First-principles data

[optB86b-vdW on r2SCAN geometries] cubic Al₃Sc in Pm3̄m, no. 221, Cu(Sc) defect (remark: not checked against measurements): solution energy (against bulk Cu and bulk Sc) = 2.59 eV
[rev-vdW-DF2//r2SCAN+rVV10] H-covered InP(001)-2×2, reaction Mg(C5H5)2(g) + H* → MgC5H5* + C5H6(g) (exchange with a surface group; the molecule's C atom bonds to the surface group's H atom, and the rest of the molecule stays on the surface) at a surface P atom, one H on each dimer, 1.39 nm² cell (remark: not checked against measurements): adsorption energy before reaction (negative if bound) = -0.79 eV, reaction energy (from the separated reactants to the separated products) = 0.09 eV, reaction energy (from the separated reactants to the adsorbed products, before desorption) = -0.32 eV, desorption energy of the gaseous product = 0.41 eV
[vdW-DF2] adsorbed W(CO)₆ on bare Mo(110), coverage 0.89 × 10¹⁴ cm⁻², molecular state (remark: the same calculation in r2SCAN+rVV10 missed its lab check; partly dissociated, with a bond stretched by over 18%): adsorption energy (negative if bound) = -2.16 eV
[CCSD(T)//ωB97X-D3(BJ)] gaseous BH(NEt2), name: (diethylamido)hydridoboron (remark: not checked against measurements; the ion is at best metastable): adiabatic electron affinity = -0.01 eV, anion vertical detachment energy = 0.22 eV
[DD-PBE0 on HSE06 geometries] cubic diamond (C), Cᵢ-Cᵢ, charge -1, spin 1/2, about C1 symmetry, nucleus: C with 4 C at 1.49 to 1.58 Å, 4.11 Å from the atom with the most spin: isotropic ¹³C hyperfine coupling a = 51.5 MHz, axial ¹³C hyperfine coupling b (A∥ = a + 2b) = 3.98 MHz, net spin on the atom (in its Voronoi cell) = 0.038 electrons
[LDA on PBEsol geometries] cubic Mo₃Al in Pm3̄n, no. 223, random distribution of aluminum vacancies, defect-to-lattice-site ratio 6.2:100, corresponding to 25% of the aluminum positions: density of states at the Fermi level = 0.58 states/(eV atom)
[r2SCAN+rVV10] hydroxylated (111) surface of bixbyite-type In₂O₃, bearing 3.4 bridging OH groups per square nanometre, reaction O-H* + O-ZnEt* → (O)2Zn* + C2H6 (later ligand exchange; following O-H* + ZnEt2 → O-ZnEt* + C2H6; the grafted Zn is bonded to one O and one OH of the surface), surface supercell of 1.78 nm² (remark: not checked against measurements; may be largely strain): reaction energy (to the separated products) = 1.31 eV, reaction energy (to the adsorbed products, before desorption) = 0.98 eV, desorption energy of the gaseous product = 0.33 eV
[B2GP-PLYP-D3(BJ)//ωB97X-D3(BJ)] gas-phase dissociative ionization e⁻ + Mo(cod)(CO)2 → Mo(CO)2 + cod⁺ + 2 e⁻, cod: 1,5-cyclooctadiene (remark: not checked against measurements; a ground state's spin is unsure): thermochemical threshold energy at 0 K = 11.82 eV
[rev-vdW-DF2//r2SCAN+rVV10] Cl-covered Si(001)-2×1, reaction SiH3(g) + Cl* → SiH3Cl(g) (abstraction by a radical) at a surface Ge atom next to Si, 2.36 nm² cell (remark: r2SCAN+rVV10 missed its lab check on barriers; no saddle was found): overall barrier (largest rise from any state to a later one, desorption included) = 0.27 eV
[r2SCAN+rVV10] a free-standing (111) film of 8 cation layers cut from rhombohedral (R3) HfO2, indexed on a 5.1 × 5.1 × 5.1 Å cell, bare, faces named by its polarization as cut (remark: not checked against measurements; the film left that phase as it relaxed, and what it became depends on the search; the k-mesh can miss a band edge): ionisation energy (polarization's positive face) = 3.59 eV, ionisation energy (polarization's negative face) = 7.29 eV, electron affinity (polarization's positive face) = 2.14 eV, electron affinity (polarization's negative face) = 5.83 eV, calculated band gap (counting any surface states) = 1.46 eV
[ωB97M-V//ωB97X-D3(BJ)] oxidative addition (OA) of gaseous CH₃CH₂I to gaseous Rh(acac)(CO) giving gaseous Rh(C₂H₅)(acac)I(CO), acac: acetylacetonate (remark: this method missed its lab check on transition metals' reaction enthalpies): reaction enthalpy at 298 K = -158.4 kJ/mol, Gibbs energy of reaction at 100 °C and 1 bar = -88.8 kJ/mol, Gibbs energy of reaction at 200 °C and 1 bar = -69.5 kJ/mol, Gibbs energy of reaction at 300 °C and 1 bar = -50.3 kJ/mol, Gibbs energy of reaction at 400 °C and 1 bar = -31.1 kJ/mol
[rev-vdW-DF2] reaction 1/2 IrAl(s) + AlH(CH3)2(g) → 1/2 IrAl3(s) + 1/4 C(s) + 7/4 CH4(g) (remark: this method missed its lab check, putting depositions too far uphill): electronic reaction energy = -1.92 eV, reaction free energy with each gas at 1 bar (200 °C) = -1.93 eV, reaction free energy with each gas at 1 bar (300 °C) = -1.95 eV, reaction free energy with each gas at 1 bar (400 °C) = -1.97 eV
[DD-r2SCAN] GaN, Oᵢ defect, N↑ − N↓ equivalent to 1 μB at q = +1 and 0 μB at q = 0 (remark: the same atoms are lower as another defect; such values missed their lab check): vertical emission energy if radiative (electron capture at charge +1) = 1.31 eV, vertical photoionization energy (electron release from charge 0) = 3.59 eV, vertical emission energy if radiative (hole capture at charge 0) = 0.10 eV, vertical photoionization energy (hole release from charge +1) = 2.38 eV
[r2SCAN ΔSCF on r2SCAN+rVV10 geometries] bare Cu(111), C atom (bonded to 2 H, N and C) of intact adsorbed BuNH2, coverage 1.14 per nm² (remark: not checked against measurements): initial-state part of the C 1s shift (relative to C bonded to 2 H, N and C in gaseous BuNH2, after adding the adsorbate-free surface's work function) = 1.74 eV
[hybrid DFT (HSE06)] ZnO, Cu(Zn)-F(O), charge +1, spin 1/2, about Cs symmetry, nucleus: Zn with 4 O at 1.96 to 2.00 Å, 3.1 Å from the atom with the most spin, mean of 2 alike (remark: the isotropic part lacks core polarization): principal ⁶⁷Zn hyperfine value (smallest in size) = -1.47 MHz, principal ⁶⁷Zn hyperfine value (middle in size) = -1.64 MHz, principal ⁶⁷Zn hyperfine value (largest in size) = -2.18 MHz
[PBE0-D3(BJ)] gas-phase reaction GeMe3(NiPr2) → GeMe3 + NiPr2: Ge-N distance to the leaving ligand in the reactant = 1.847 Å, total Wiberg-Mayer bond order to the leaving ligand = 0.86, relaxed force constant of the bond that breaks = 314 N/m, Bader charge on the leaving ligand in the reactant = -0.56 e, electronic dissociation energy to unrelaxed fragments = 320 kJ/mol
[ωB97M-V//r2SCAN+rVV10] hydroxylated anatase TiO2(001), with 4.7 terminal OH per nm², etch step *Ti + *OH + HCl(g) + H2O(g) → *Ti-Cl + H2O(g) + H2O(g) (HCl turning OH into H2O, with H2O as the proton's relay), 1.28 nm² cell (remark: not checked against measurements): co-adsorption energy of both molecules before reaction (negative if bound) = -0.94 eV, reaction energy (from the separated reactants to the separated products) = -0.06 eV, reaction energy (from the separated reactants to the adsorbed products, before desorption) = -1.45 eV, desorption energy of both gaseous products = 1.39 eV
[rev-vdW-DF2] adsorbed O₃ on bare Ir(111), coverage 0.98 × 10¹⁴ cm⁻², molecular state (remark: at best metastable, as a reacted form is lower in r2SCAN+rVV10): shortest bond from adsorbate O to surface Ir = 1.98 Å
[rev-vdW-DF2] CH adsorbed on Ni-terminated δ-Ni₂Si(100) (axes b < a < c): net Bader charge on the adsorbate = -1.05 e, work function change on adsorption (one adsorbate per 1.05 nm²) = -0.10 eV, highest harmonic wavenumber of the adsorbate = 2979 cm-1
[rev-vdW-DF2//r2SCAN+rVV10] (0001) surface of β-Si₃N₄ covered with NH₂ (6.0 nm⁻²) and NH (6.0 nm⁻²), reaction N-SiH2(NEt2)* + N → N-SiH(NEt2)* + NH (hydrogen abstraction by a radical; following N-H* + SiH2(NEt2)2 → N-SiH2(NEt2)* + HNEt2; the grafted Si is bonded to one NH of the surface), simulation cell of area 1.50 nm² (remark: not checked against measurements): reaction energy (from the separated reactants to the separated products) = 0.18 eV, reaction energy (from the separated reactants to the adsorbed products, before desorption) = -0.20 eV, desorption energy of the gaseous product = 0.38 eV
[transition-state theory on optB88-vdW//r2SCAN+rVV10] bare Ru(0001) surface, reaction C5H14NSi* + H2 → SiMe3(NMe2) + H* at a full inhibitor layer of (dimethylamino)trimethylsilane (bound by SiMe3(NMe2) → SiC5H14N* + ½ H2; 1.9 per nm²), 1.57 nm² supercell, gas pressure 10 Pa (remark: r2SCAN+rVV10 missed its lab check on layers' densities and losses; a barrierless path may exist): log10 of the reverse rate constant in s⁻¹ (250 °C) = 7.3, log10 of the reaction probability per collision (250 °C) = -2.8
[HSE06//r2SCAN+rVV10] clean α-Al₂O₃(0001), cell area 1.37 nm²: highest occupied level of the slab's upper half (relative to vacuum) = -7.37 eV, lowest unoccupied level of the slab's upper half (relative to vacuum) = -1.19 eV
[scalar-relativistic ωB97M-V] pair of neutral Ga and Ag atoms in vacuum, lowest electronic state found, relative to the separated-atom limit (remark: not checked against measurements): interaction energy (1.3 Å apart) = 40.77 eV, interaction energy (1.4 Å apart) = 25.50 eV, interaction energy (1.5 Å apart) = 15.71 eV, interaction energy (1.6 Å apart) = 9.422 eV, interaction energy (1.8 Å apart) = 2.705 eV, interaction energy (2 Å apart) = -0.140 eV
[RPBE ΔSCF on r2SCAN+rVV10 geometries] pristine Pd(111), surface Pd atom (bonded to 9 Pd, and to N of the adsorbate; 0.1 Å above the adsorbate-free surface's top heavy atom; one of 2 alike) beside the adsorbed product of the step SiMe3(NMe2) → SiMe3* + NMe2*, surface coverage 0.95 nm⁻² (remark: its lab check passed, but had no case like this; the product may have lower forms): core-level Pd 3d5/2 binding energy (from the Fermi level, calibrated to one measured line) = 335.46 eV, core-level Pd 3d5/2 binding-energy shift (relative to the substrate's own line) = 0.37 eV
[DD-PBE0] interstitial H in amorphous In-Zn oxide (In:Zn = 1:3), 153-atom sample no. 2, Fermi level at the conduction band minimum, against ½H2 (remark: a learned potential made the glass; the activation energy is too high, to judge by measurements): lowest formation energy plus long-range migration barrier (charge +1) = 0.39 eV
[DFT (r2SCAN)] one added water molecule (whole or as two hydroxyls) in amorphous In-Ga oxide (In:Ga = 1:5), at a site beside a void where it rests at charge 0 as two hydroxyls, with O bonded to Ga at 1.85 Å, Ga at 2.17 Å, and O bonded to Ga at 1.87 Å, Ga at 1.94 Å (remark: a learned potential made the glass; not checked against measurements, and a related check on crystals missed; one site in one model): energy as two hydroxyls less that as the whole molecule = -0.14 eV
[hybrid DFT (HSE06)] low quartz (SiO₂), Hf(Si)-Vac(O), N↑ − N↓ equivalent to 1 μB at q = +1 and 0 μB at q = 0 (remark: one charge is never the lowest (negative U)): mass-weighted displacement ΔQ between the charge states (+1/0) = 2.59 amu^½ Å, largest displacement of an atom between the charge states (+1/0) = 0.32 Å
[optB88-vdW//rev-vdW-DF2] surface reaction Mo(NH₂)Cl₃(ads) → Mo(NH)Cl₃(ads) + H(ads) on the Mo/N-terminated (001) plane of β-Mo₂N (remark: the same calculation in rev-vdW-DF2 missed its lab check): activation barrier from the adsorbed reactant = 1.30 eV
[PBE0-D3(BJ)//ωB97X-D3(BJ)] gas-phase abstraction from MoI₄ by SiH₃ to form MoI₃ and SiH₃I (remark: the same calculation in ωB97M-V missed its lab check on transition metals' reaction enthalpies): reaction enthalpy at 298 K = -81.5 kJ/mol
[rev-vdW-DF2] reaction of adsorbed Al(N(CH₃)₂) with adsorbed H to form adsorbed Al and adsorbed HN(CH₃)₂ on the Al/Ni-terminated NiAl(110) surface (remark: this method missed its lab check; the saddle is only one stage's, and another may be higher; DFT didn't follow the whole path): activation barrier from the separately adsorbed reactants = 1.31 eV
[RPBE on r2SCAN geometries] RuTi in Pm-3m, Co migration by the vacancy mechanism, on Ru's site, paired with a vacancy of Ru (remark: the same calculation in r2SCAN missed its lab check; an upper bound): activation energy of diffusion at a fixed vacancy concentration = 3.79 eV
[RPBE on rescaled rev-vdW-DF2 geometries] Sb in place of one N atom in the top plane of the TiN(100) surface, Sb displaced from the lattice site after relaxation (remark: the same calculation in rev-vdW-DF2 missed its lab check on pure metals; reference state: run without spin, though it may be magnetic): segregation energy (from the like site 4.3 Å deep, negative if this site is favored) = -9.46 eV